Computed values

h-boron nitride, pair made of C substituting for B and a vacancy on the B sublattice ($\mathrm{C_{B}}$–$\mathrm{V_{B}}$), at the measured lattice, charge 0, spin 1, about Cs symmetry, nucleus: B with 3 N at 1.40 to 1.45 Å, 1.4 Å from the atom with the most spin
functional: r²SCAN on HSE06 geometries
remark: not fully relaxed
boron-11 quadrupole coupling constant (QCC): 3.54 MHz
integrated spin magnetization in the atom's Voronoi volume: 0.002 electrons